Within r²SCAN+rVV10, Sc<sub>2</sub>SrTe<sub>4</sub> (Pnma, no. 62) is found to have a rigidity modulus of 26 GPa and a modulus of elasticity of 67 GPa.
ordered Mg<sub>0.5</sub>Zn<sub>0.5</sub>Te (P-4m2, no. 115) was studied in DFT-r2SCAN, where its B<sub>0</sub> equals 43 GPa.
The (001) face of Pt<sub>3</sub>Si<sub>2</sub>Tm (C2/m, no. 12) was studied in DFT-r2SCAN, where its γ<sub>surf</sub> equals 1.56 J m-2.
The (001) face of tetragonal MgO<sub>6</sub>Sr<sub>2</sub>Te was studied in r²SCAN+U+rVV10 (remark: may be polar), where its γ<sub>surf</sub> equals 1.60 J m-2.